Computed values

1. Ga3AlO6 (space group Cm): GGA-PBEsol shortest distance from Al to its first shell of neighbours 1.780 Å, longest distance from Al to its first shell of neighbours 1.810 Å
2. Bi2FeAlO6 (space group C2/m, #12): GGA-PBEsol shortest distance from Al to its first shell of neighbours 1.878 Å, longest distance from Al to its first shell of neighbours 1.906 Å